Computed values

The (210) surface plane of Ba$_{2}$MgO$_{6}$Ta in Fm-3m was studied in r²SCAN+rVV10, where its surface energy σ equals 1.22 J/m².
The (110) surface plane of C$_{3}$Nb$_{2}$Zr in I4/mmm was studied in r2SCAN, where its surface energy σ equals 1.52 J/m².
Within r²SCAN+rVV10, the (110) surface plane of Al$_{2}$GaInSb$_{4}$ in P-42m is found to have a surface energy σ of 0.68 J/m².
The (01-1) surface plane of Cs$_{2}$Rb$_{2}$S$_{3}$Te$_{3}$ in P1 was studied in r²SCAN+rVV10, where its surface energy σ equals 0.28 J/m².
Within r2SCAN, the (221) surface plane of MoW$_{3}$ in Pm-3n is found to have a surface energy σ of 3.71 J/m².
Within r2SCAN, the (001) surface plane of Ag$_{11}$Au$_{4}$Li in I4/mmm is found to have a surface energy σ of 1.00 J/m².
The (011) surface of K3TeSe2Cl in Amm2 was studied in r²SCAN+rVV10 (remark: may be polar), where its surface energy σ equals 0.30 J/m².
The (010) surface plane of La$_{3}$N$_{4}$RuS in Pnma was studied in r2SCAN, where its surface energy σ equals 0.86 J/m².